First-principles data

TeSe2 [C2] was studied in PET-MAD-S 1.6+D3(BJ) (machine-learned potential) (remark: doubtful: it relaxed to a cell whose proportions differ from the given one's by over 8%), where its frequency of the lowest Γ-point optical mode (negative values denote imaginary frequencies) equals 90.36 cm^-1.

Within r2SCAN, Ru$_3$Ni [C2/m, No. 12] is found to have a volume of 12.9 Å^3/atom.

SrCoZn6 [P4/mmm] was studied in vdW-DF2, where its volume equals 20.5 Å^3/atom.

Within r²SCAN+D3(BJ), V$_3$S$_2$Se$_4$ [P$\bar{3}$m1, No. 164] (on the lattice of Sn3S2Se4) is found to have an average nearest-neighbor distance of 2.514 Å and a mean distance d$_{avg}$ of the 6 nearest atoms from the V site of 2.540 Å.

Within HSE12, GaBNP [Pmc2$_1$, No. 26] is found to have a calculated lowest direct bandgap of 1.745 eV.

SrH$_4$O$_2$BrCl [Cm, No. 8] was studied in vdW-DF-C09, where its E$_{form}$ equals -1.65 eV per atom.

Within r2SCAN, HgSnF6 [R-3] is found to have a frequency of the lowest Γ-point optical mode (negative values denote imaginary frequencies) of 86.10 cm^-1.

Within PET-OMAD-S+D3(BJ) (machine-learned potential), Cd$_4$ZnBeS$_6$ [Cm, No. 8] is found to have a polycrystalline transverse sound velocity of 2.223 km/s and a Debye temperature (elastic) of 270.0 K.